| formula | symmetry | system | method | result |
|---|---|---|---|---|
| MgSb2O4 | P42/mbc | temperature: 900, bands: hse06, carriers: electrons, doping: 19 | strained cells' levels (r2SCAN, without spin-orbit coupling) | electrons' deformation potential 3.8 eV |
| HBO2 | Pna21 | (100) surface | r²SCAN | surface energy 0.27 J/m² |
| BaCu₂O₄ | No. 65 | (021) face | r2SCAN+rVV10 | surface energy 0.52 J/m² |
| Mg4NbRh5 | P4/m | - | r²SCAN | bulk modulus 140 GPa |